Calculations on Li4CuFeCl8 (space group C2/m) with PET-OMat-S (machine-learned potential) yield a bulk modulus of 31 GPa.
With PET-MAD-S 1.6+D3(BJ) (machine-learned potential), we obtain for Mo3S4Se2 (space group Cm) a bulk modulus of 46 GPa.
Calculations on AlGaAs2 (space group P4/mmm) with r2SCAN meta-GGA yield a bulk modulus of 86 GPa.
With Stillinger-Weber (force field), we obtain for CdHgZnTe3 (space group P1) a bulk modulus of 46 GPa.
With SevenNet-l3i5 (machine-learned potential), we obtain for ordered Hf0.5Ti0.5VO4 (space group Pm) a bulk modulus of 99 GPa.
With SevenNet-l3i5 (machine-learned potential), we obtain for ordered Y2Hf1.5Zr0.5O7 (space group R-3m) a bulk modulus of 169 GPa.
Calculations on Cs2SnBr3Cl3 (space group Fmm2) with DFT (PBEsol) yield a bulk modulus of 11 GPa.
Calculations on Pd3PtAs8 (space group R-3) with PET-OMAD-S (machine-learned potential) yield a bulk modulus of 124 GPa.